Compound  Space group  System  Theory  Remark  Wavenumber of the lowest-lying optical phonon at the Brillouin zone centre (negative if imaginary) [cm^-1]
Zr2CSn MAX phase  -  -  PET-MAD-S 1.6 (machine-learned potential)  -  49.21
Ga2SeS  -  sheet  r²SCAN  -  64.75
rhombohedral antimony  R-3m  at a pressure of 0.5 GPa  SevenNet-l3i5 (machine-learned potential)  -  94.72
fcc scandium dihydride  -  (001) biaxial strain, ε∥ = +3%, ε⊥ = 0  PBEsol  -  939.9
SnSi3  R3m  -  PBEsol  -  73.35
monoclinic ordered Sn0.25Ge0.75Se  C2/m  -  PET-MAD-S 1.6 (machine-learned potential)  -  -85.78
rhombohedral Mg2TiSiO6  R3  +3% uniaxial deformation along [0001]  rigid-ion Morse (force field)  -  181.4
tetragonal AgIn  P4/mmm  +2.4% isotropic strain within the (001) plane  LDA  -  81.99
rutile titania  P42/mnm  +1.5% isotropic strain within the (001) plane  PBEsol  doubtful  49.77
YScGaN3  Imm2  -  SevenNet-l3i5 (machine-learned potential)  -  -153.2
tetragonal RuPt  P4/mmm  -  PET-OMAD-S (machine-learned potential)  -  163.5
tetragonal Al3AsSb2  I-4m2  -  PBEsol+D3(BJ)  -  57.39
TaVN2  Imm2  -  MACE-MPA-0 (machine-learned potential)  -  174.7
gamma-gallium(II) selenide  R3m  +1.2% isotropic strain within the (0001) plane  PET-OMAD-S+D3(BJ) (machine-learned potential)  -  49.60
orthorhombic Zr2VIr3Si3  Amm2  -  PET-OMat-S (machine-learned potential)  -  56.75
monoclinic SnSi5C6  Pm  -  MACE-MPA-0 (machine-learned potential)  -  131.2
tetragonal ordered Sn0.5Ge0.5O  P4/nmm  -  LDA  -  52.15
cubic Laves phase CaAl2  -  -  PBEsol  -  183.7
AlB2-type YB2  P6/mmm  -  PBE  -  347.0
Ge5HfN8  F-43m  -  SevenNet-0 (machine-learned potential)  -  132.6
NiAs-type titanium(II) sulfide  -  (0001) biaxial strain, ε∥ = +2.25%, ε⊥ = 0  r²SCAN  -  228.2
hexagonal close-packed nickel  -  +3% isotropic strain within the (0001) plane  EAM (force field)  -  153.7
SnSi7  P-43m  -0.5% biaxial strain in the (001) plane  GFN1-xTB (tight binding)  -  70.58
orthorhombic ordered BaZr0.5Ti0.5Se3  Pmm2  -  SevenNet-l3i5 (machine-learned potential)  -  -73.66